DFT results

| formula | case | theory | remark | result |
|---|---|---|---|---|
| Ru$_2$Si/In$_2$AsP(001) Schottky junction | - | r²SCAN | - | interfacial energy per unit area (γ$_{int}$) 1.10 J/m^2 |
| cubic Co$_2$FeAl(100) on top of orthorhombic AgCuS(010) | - | r²SCAN+rVV10 with HSE06 band edges | this method failed a lab check: a barrier's change between two metals on one substrate | Schottky barrier Φ$_n$ 0.38 eV; Schottky barrier Φ$_p$ 0.75 eV |
| cubic Fe$_3$Al(110) on top of orthorhombic LiC(101) | - | r²SCAN+rVV10 | - | closest atomic contact across the interface 1.84 Å; interface dipole 2.83 eV |
| a-ZrO$_2$ with a largely disordered Ba$_3$Ru metal gate, with 7 O/nm² at the interface | - | r²SCAN with HSE06 band edges | a learned potential made the glass; doubtful | Schottky barrier Φ$_p$ 4.265 eV |
| RuAl(110) on TeO$_2$(101) (paratellurite structure) | - | r²SCAN+rVV10 | this method failed its lab check | separation work 1.29 J/m^2; min(W$_{sep}$, 2γ_metal) 1.29 J/m^2; Young's contact angle 121 ° |
| Ca/CdS(0001) Schottky junction | - | r²SCAN | - | interfacial energy per unit area (γ$_{int}$) -5.09 J/m^2 |
| cubic GeTe(110) on top of cubic Y$_2$O$_3$(110) | - | r²SCAN+rVV10 | - | ideal work of separation (W$_{sep}$) 0.78 J/m^2; closest atomic contact across the interface 1.85 Å; interface dipole 1.62 eV |
| tetragonal ZnSnAs$_2$(100)/tetragonal InGaAs$_2$(001) [zincblende (100)] stack, fit 3 | - | r²SCAN+rVV10 | not checked against measurements | valence-band offset (film minus the substrate) 0.06 eV; conduction-band offset (film minus the substrate) 0.10 eV |
| Ag(001) on Al-ended Ti3AlC2(0001) (312 MAX structure) | - | r²SCAN+rVV10 | - | separation work 2.25 J/m^2; min(W$_{sep}$, 2γ_metal) 2.25 J/m^2; Young's contact angle 43 °; equilibrium interfacial distance d$_0$ 2.01 Å |
| Ge_Si at the C54-TiSi$_2$(010)/Si(001) interface | 1.35×10¹⁴ cm⁻² | r²SCAN | the contact is strongly strained; an idealized interface; this method failed its lab check | impurity energy at the interface relative to the Si interior -0.11 eV; segregation energy referenced to the C54-TiSi$_2$ interior (negative favours the interface) -0.28 eV; ΔE(Si → C54-TiSi$_2$) for the dopant, bulk to bulk 0.17 eV |
| rhombohedral MoS$_2$(0001)/orthorhombic RuAs$_2$(001) stack | - | r²SCAN+rVV10 with HSE06 band edges | - | valence-band offset (film minus the substrate) -0.16 eV; conduction-band offset (film minus the substrate) 0.25 eV |
| hexagonal Ti(0001) on top of monoclinic ScAl$_3$N$_4$(010) [wurtzite (11-20)] | - | r²SCAN+rVV10 | this method failed a lab check: work of separation | ideal work of separation (W$_{sep}$) 3.06 J/m^2 |
| interface between a-Ge$_2$Nd$_2$O$_7$ and 4H-SiC | - | r²SCAN | a learned potential made the glass | mass density of the insulator 5.703 g cm⁻³; high-frequency dielectric constant of the insulator 3.557 |
| tetragonal AlInP$_2$(100) [zincblende (110)]/orthorhombic CaSnO$_3$(001) stack | - | r²SCAN+rVV10 with HSE06 band edges | - | valence-band offset (film minus the substrate) 2.74 eV; conduction-band offset (film minus the substrate) 0.72 eV |
| Cr(110) on PbWO$_4$(001) (scheelite structure) | - | r²SCAN+rVV10 | - | equilibrium interfacial distance d$_0$ 1.35 Å |
| a-HfSiO$_4$ with a crystalline HfZrC$_2$ metal gate, with 7 O/nm² at the interface | - | r²SCAN with HSE06 band edges | a learned potential made the glass; doubtful | Schottky barrier Φ$_p$ 4.66 eV |